Calculations on Mg16NS15 (space group Fmm2) with r2SCANh (remark: the magnetic order is undecided) yield a magnetization M of 0.00 Bohr magnetons per atom.

Calculations on GeNb2O6 (space group C2/c) with HSE06 hybrid DFT yield a magnetization M of 0.00 Bohr magnetons per atom.

Calculations on TiV2N (space group C2221) with r2SCAN meta-GGA yield a magnetization M of 0.00 Bohr magnetons per atom.

With r2SCAN+rVV10, we obtain for Bi4Te3Se3 (space group Cm) a magnetization M of 0.00 Bohr magnetons per atom.